First-principles data

An In-for-Al substitution (site 1 of 2) in ordered NiGa0.25Al0.75 in P4/mmm, tetragonal (8.33% In) was studied in PBEsol, where its density of states within about 0.4 eV of the Fermi level equals 0.436 states/eV per atom.

ordered Ge1.5Si1.5C in P3m1, trigonal was studied in GFN1-xTB (tight binding), where its density of states within about 0.4 eV of the Fermi level equals 0.113 states/eV per atom.

Within r²SCAN+SOC, a Sn-for-Sb substitution (site 4 of 5) in In2Ga4AsSb5 in Pm, monoclinic (20% Sn) is found to have a density of states within about 0.4 eV of the Fermi level of 0.147 states/eV per atom.

Sb substituting for Te in TiSnS3Te in P3m1 (1 in 4) was studied in LDA, where its density of states within about 0.4 eV of the Fermi level equals 0.291 states/eV per atom.

The neutral H interstitial in hcp copper (36-atom cell) was studied in LDA (VWN), where its density of states within about 0.4 eV of the Fermi level equals 0.312 states/eV per atom.

A vanadium-for-Mo substitution in MoRu3 in P6_3/mmc, hexagonal (16.7% V) was studied in r²SCAN+SOC, where its density of states within about 0.4 eV of the Fermi level equals 1.005 states/eV per atom.

Within r2SCAN, an Ag-for-Pt substitution (11-fold site) in Pt2Si (diplatinum silicide) in P31m, trigonal (1 in 18) is found to have a density of states within about 0.4 eV of the Fermi level of 0.129 states/eV per atom.

Nb substituting for W (next to 2 Mo and 6 W) in W3Mo2 in Fmmm (8.33% Nb) was studied in r2SCAN, where its density of states within about 0.4 eV of the Fermi level equals 0.498 states/eV per atom.

Within PBEsol, Hf3CN2 in P2/m, monoclinic is found to have a density of states within about 0.4 eV of the Fermi level of 0.253 states/eV per atom.

Within vdW-DF-C09, L12 Ag3In is found to have a density of states within about 0.4 eV of the Fermi level of 0.307 states/eV per atom.

Within PBE+D3(BJ), a Bi-for-S substitution (next to 3 Nb) in NbSnS2Se2 in P3m1, trigonal (1 in 8) is found to have a density of states within about 0.4 eV of the Fermi level of 0.367 states/eV per atom.

A neutral Zr vacancy (site 2 of 2) in HfZr2TiN4 in Pmm2, orthorhombic (32-atom cell) was studied in PBEsol, where its density of states within about 0.4 eV of the Fermi level equals 0.346 states/eV per atom.

Pt3Se4S2 in R3, rhombohedral was studied in r2SCAN (remark: doubtful), where its density of states within about 0.4 eV of the Fermi level equals 0.154 states/eV per atom.

The (010) surface of MnP-type PdGe in Pnma (5.4 Å film) was studied in r2SCAN, where its density of states within about 0.4 eV of the Fermi level equals 0.420 states/eV per atom.

A B-for-Si substitution (next to 1 Ge and 3 Si) in SnGeSi in P3m1, trigonal (12.5% B) was studied in LDA, where its density of states within about 0.4 eV of the Fermi level equals 0.142 states/eV per atom.

Ta substituting for Nb in YNbB4 in Pmmm (1 in 4) was studied in PBEsol, where its density of states within about 0.4 eV of the Fermi level equals 0.140 states/eV per atom.

CSi7 in P1, triclinic (under -0.75% of biaxial strain in the (001) plane (on the ordered crystal's own axes)) was studied in r2SCAN, where its density of states within about 0.4 eV of the Fermi level equals 0.057 states/eV per atom.

An As-for-Se substitution (site 1 of 3) in SnPtSSe3 in P3m1, trigonal (1 in 12) was studied in PBE+rVV10L, where its density of states within about 0.4 eV of the Fermi level equals 0.257 states/eV per atom.

Within optB88-vdW, a neutral W-on-S antisite (site 5 of 6) in TaWMoS6 in Cm, monoclinic (27-atom cell) is found to have a density of states within about 0.4 eV of the Fermi level of 0.203 states/eV per atom.

A W-for-Nb substitution (site 1 of 2) in Nb4TiN5 in I4/mmm, tetragonal (1 in 20) was studied in PBE, where its density of states within about 0.4 eV of the Fermi level equals 0.460 states/eV per atom.

Within SCAN, Sc substituting for Ti in TiSnSSe3 in Pm (25% Sc) (remark: doubtful) is found to have a density of states within about 0.4 eV of the Fermi level of 0.259 states/eV per atom.

An In-for-Sn substitution in ordered Sn0.5Ge0.5 in F-43m, cubic (6.25% In) was studied in r2SCAN (remark: doubtful), where its density of states within about 0.4 eV of the Fermi level equals 0.114 states/eV per atom.

ordered Sn0.375Si0.125Ge0.5 in P-43m, cubic was studied in PBEsol, where its density of states within about 0.4 eV of the Fermi level equals 0.059 states/eV per atom.

A Cd-for-Zn substitution in ZnIn2 in I4/mcm, tetragonal (25% Cd) was studied in rSCAN, where its density of states within about 0.4 eV of the Fermi level equals 0.372 states/eV per atom.